Computed values

| Formula | Space group | Method | Result |
|---|---|---|---|
| PtCu₅Au₄ intermetallic | P4/mmm, No. 123 | r²SCAN | mean Bader basin volume (Pt) 17.3 Å³; mean Bader basin volume (Cu) 10.8 Å³; mean Bader basin volume (Au) 17.9 Å³ |
| LaPtCu₂Ga₂ intermetallic | Cmmm, No. 65 | r²SCAN | absorption of a small sphere in water (400 to 700 nm) 22 μm²/μm³; absorption of a small sphere in water (700 to 1350 nm) 6.2 μm²/μm³ |